Calculated properties

Crystal & Symmetry & System & Method & Remark & Result \\
\hline
Ga$_{3}$AgPd$_{4}$La$_{2}$ & P$\bar{4}$m2 & - & PBEsol & - & mean atomic volume 19.2 Å³/atom \\
Al$_{3}$GaInAs$_{5}$ & Cm & v$_\text{As}^{×}$ (site 2 of 5), 30-atom cell & RS-DDH & doubtful: a missing or small moment may come from starting with too little spin, or none & calculated width of the largest electronic gap close to E$_{F}$ 0.944 eV; total magnetization of the cell 0.000 μ_B; max. atomic spin moment m$_{s}$ 0.000 μ_B \\
Al$_{2}$InP$_{2}$Sb (100) & I$\bar{4}$m2 & 8.2 Å film & sX-LDA & doubtful: it includes the strain energy of another functional's geometry & surface energy γ 0.81 J/m2 \\
NbSi$_{7}$N$_{8}$O$_{4}$ & P1 & middle pair & LDA & doubtful: it includes the strain energy of another functional's geometry & energy of the pair relative to the two isolated defects -0.331 eV \\
MnCrSe$_{4}$ & P2/m & - & PBEsol+DMFT & - & largest lasting magnetic moment of any d shell in the paramagnetic regime 3.082 μ_B; max. d-shell μ$_{inst}$ 3.328 μ_B \\
Pt$_{2}$TeSe$_{3}$ & Pmc2$_{1}$ & - & PBEsol & - & avg. distance from Se to its 3 NNs 2.536 Å \\
beta-trilithium tantalate & C2/c & Ru$_\text{Ta}$, 1 in 4 & LDA & - & total magnetization of the cell 3 μ_B; max. atomic spin moment m$_{s}$ 1.773 μ_B \\
InCuY$_{4}$ (010) & P2$_{1}$/m & 7.0 Å film & HSE06 & - & electron work function 2.62 eV \\
KRbCa2As2 & P4mm & - & r2SCAN & - & hole eff. mass (directional harmonic avg.) 1.174 m_e; median ħω of optical transitions 4.205 eV \\
SnPb$_{5}$S$_{5}$Te & P3m1 & Ag$_\text{Sn}$, 1 in 4 & HSE06 & - & calculated width of the largest electronic gap close to E$_{F}$ 0.468 eV; calculated energy gap between occupied and unoccupied states 0.000 eV \\
SnHf$_{2}$S$_{5}$Se & Cm & - & PET-OMat-S+D3(BJ) (machine-learned potential) & - & incompressibility 37 GPa \\
Ga$_{2}$In$_{2}$As$_{3}$Sb & Pmm2 & Sb$_\text{Ga}^{×}$ (next to 2 As and 2 Sb), 32-atom cell & HSE06 & - & calculated width of the largest electronic gap close to E$_{F}$ 0.426 eV; calculated energy gap between occupied and unoccupied states 0.426 eV; total magnetization of the cell 0.000 μ_B; max. atomic spin moment m$_{s}$ 0.000 μ_B \\